compound  symmetry  functional  result
lithium nickel oxide (Li2Ni23O24)  P2/m, monoclinic  r²SCAN+U  volume 9 Å³ per atom
Mo-Co-Ga compound Mo16Co15Ga16  I-43m, cubic  DFT (r2SCAN)  energy of formation 0.0 eV per atom
CuLiMgS4Sn  I-4, tetragonal  the study of doping limits (r²SCAN, against HSE06's band edges)  p-type doping limit above the valence-band top 0.86 eV; n-type doping limit below the conduction-band bottom 0.66 eV; lower doping limit 0.66 eV
caesium sulfide (211)  I4/mcm, tetragonal  r²SCAN+rVV10  surface energy 0.2 J/m²
sodium calcium vanadium oxide (NaCaVO4)  Cmcm, orthorhombic  DFT (r2SCAN)  energy of formation -2.8 eV per atom
thallium tantalum sulfide (TlTaS2)  P63/mmc, hexagonal  r²SCAN+rVV10  net moment 0.0 μB per atom
vanadium telluride (V7Te)  Fd-3m, cubic  DFT (r2SCAN)  volume 14 Å³ per atom
iron ruthenium iridium germanide (FeRuIrGe)  P4/nmm, tetragonal  DFT (r2SCAN)  density 12.94 g/cm³; energy above competing phases 60 meV/atom; cohesive energy 5.68 eV/atom; states at Fermi level 0.60 per eV per atom